α-cristobalite SiO$_2$(101) surface with 4.9 single silanol groups per nm², band of the C-C stretch of CH bonded to two C and Ru (mixed with the bend of CH bonded to two C and Ru; the higher in wavenumber of 2 such; 2 modes per cell) at the reacting site after the step O-H* + RuCpEt(CO)2 → O-Ru(C5H5)(CO)2* + C2H6, simulation cell of 1.6 nm²
functional: GGA-PBEsol
remark: the product may have lower forms
mean length of the stretching bonds: 1.431 Å